Calculated properties

ordered GeS$_{0.5}$Te$_{0.5}$ (space group No. 160), (0001)-plane biaxial strain: +0.75% by optB88-vdW -> strain energy 0.752 meV atom⁻¹, average in-plane stress (σ$_{xx}$ + σ$_{yy}$)/2 (tensile > 0) 0.625 GPa
bismuth tungstate (Bi$_{2}$WO$_{6}$) (space group No. 12), uniaxial strain ∥ [010]: -4.5%, transverse dimensions constant by PET-OMat-S+D3(BJ) (machine-learned potential) -> strain energy 34.81 meV atom⁻¹, tension-positive uniaxial stress -17.86 GPa